[HISS] Mn3Ga2Al2 (C2/m), (100) surface, 4.0 Å film: calculated VBM–CBM gap = 0.00 eV
[HSE06] ordered Sr0.5Ca0.5AuZn (P-3m1, trigonal): density of states within about 0.2 eV of the Fermi energy = 0.461 states/eV per atom
[r²SCAN] SrNi2Ge (R-3m): volume = 19.0 Å^3/atom
[HSEsol] Li3YAs2, (10-10) film, about 11 Å thick (on the ordered crystal's own axes), with Ag for the outermost Li: calculated VBM–CBM gap = 0.51 eV
[HSE06] GaNi2Zr, slab cut parallel to the (110) plane, thickness ≈ 8 Å, In substituted for the outermost Ga: calculated VBM–CBM gap = 0.00 eV
[r²SCAN] PtRhGe (F-43m, cubic), Ni at the Rh position, site fraction 1/8: ΔE_sub = 0.54 eV
[PBEsol] RbC3O3 (C2/m, monoclinic): energy at which optical absorption first reaches 10 per micrometre = 1.202 eV, R at 589 nm = 50.94 %, refractive index at a wavelength of 589 nm = 0.660, k at 589 nm = 1.621, refractive index at a wavelength of 193 nm = 1.545, k at 193 nm = 0.099
[PBEsol] Ni2PdIrTa4Si8 (Cm, monoclinic): volume = 14.3 Å^3/atom
[PET-OMAD-S (machine-learned potential)] AgNb3 (Fm-3m, cubic): Debye temperature derived from elastic moduli = 254.6 K
[HSE06] Ni2AuIn2 (P4/mbm) (remark: doubtful: it includes the strain energy of another functional's geometry): formation energy = -0.18 eV atom⁻¹
[HSE06] Mg3Sr4 (I4/mmm, tetragonal): calculated VBM–CBM gap = 0.00 eV
[SOGGA] Al10Cu2Pt3 (C2/m, monoclinic), neutral interstitial Al, supercell of 45 atoms: density of states within about 0.4 eV of the Fermi energy = 0.330 states/eV per atom
[SCAN+rVV10] ordered In0.25Al0.75As0.125P0.125Sb0.75 (Cm, monoclinic): average electron effective mass = 0.10 m_e
[PBEsol] DyLiRb2Br6 (P4/mmm, tetragonal): magnetic moment per atom = 0.50 μ_B/atom
[r²SCAN] La3PSe2(001) surface (Immm, orthorhombic), d_slab = 19.2 Å: surface formation energy = 0.79 J/m^2
[LDA] TiWC2 (P31m, trigonal): calculated VBM–CBM gap = 0.00 eV
[PET-OMat-S (machine-learned potential)] Hf3Fe2In (P4/mmm): formation energy = -0.26 eV atom⁻¹
[r²SCAN] Ta2BaAs2O11 (R-3m, rhombohedral), Ge at the As position, with 25% germanium: length of lattice vector a = 5.477 Å, cell parameter along the c axis = 28.84 Å, change in average atomic volume = 0.387 %
[r²SCAN] RuMoHf2 (P4/mmm, tetragonal), Mn at the Ru position, site fraction 1/8: length of lattice vector a = 3.245 Å, cell parameter along the c axis = 6.615 Å, doped-site bond distance d_avg, averaged over the 8 nearest neighbours = 2.783 Å, change in average atomic volume = -0.415 %
[mBEEF] Y2NCl3 (Pbcn), S substituting for Cl (3-fold site), 1 in 12 (remark: doubtful: it includes the strain energy of another functional's geometry): ΔE_sub = 2.87 eV
[r2SCAN+D3(BJ)] 1T-SiTe2, Se at the Si position, with 5.56% selenium (remark: doubtful: the k-mesh, or the interpolation on it, may be too coarse): density of states within about 0.4 eV of the Fermi energy = 0.352 states/eV per atom
[PET-MAD-S 1.6 (machine-learned potential)] Sr2Bi2O2Se3 (C2/m), As substituting for Se (10-fold site), 1 in 9: ΔE_sub = 1.67 eV
[r2SCAN+SOC] Ta4C2SbAs(11-20) surface (P-6m2, hexagonal), d_slab = 8.3 Å: work function Φ = 4.36 eV
[EV93] FePTe (P21/c), (001) surface, 8.2 Å film: work function Φ = 4.22 eV
[r2SCAN+rVV10] Al6Fe (Cmcm, orthorhombic), As at the Al position (site 3 of 3), site fraction 1/24: density of states within about 0.4 eV of the Fermi energy = 0.355 states/eV per atom
[optB86b-vdW] Sn3ZrS5Se3 (P3m1, trigonal), N at the S position (site 3 of 5), site fraction 1/15 (remark: doubtful: it includes the strain energy of another functional's geometry): ΔE_sub = 1.70 eV
[PBEsol] ordered ZnSiP0.5Sb0.5As (C2, monoclinic): average distance d_avg from As to the 4 nearest atoms = 2.420 Å, average distance d_avg from Sb to the 4 nearest atoms = 2.573 Å
[r²SCAN] PtRuHfSi2(100) surface (I-4m2, tetragonal), d_slab = 5.9 Å: surface formation energy = 2.23 J/m^2
[r2SCAN+D3(BJ)] WMo2Se4Te2 (Cm), sheet, 2 layers (remark: doubtful): electron affinity = 4.59 eV
[vdW-DF-cx] ZnNi6Ta (P-6m2, hexagonal), neutral Zn antisite on the Ni site (site 1 of 2), 24-atom simulation cell, with respect to the elemental phases (remark: doubtful: it includes the strain energy of another functional's geometry): defect formation energy = 0.25 eV
[MS-B86bl] InK4Br5 (I4/m, tetragonal): average electron effective mass = 0.53 m_e
[HSE06] KRbSe5(010) surface (Cm, monoclinic), d_slab = 21.0 Å: ⟨d_NN⟩ = 2.649 Å, film thickness t from the outermost nuclear positions = 21.03 Å, minimum interatomic distance = 2.326 Å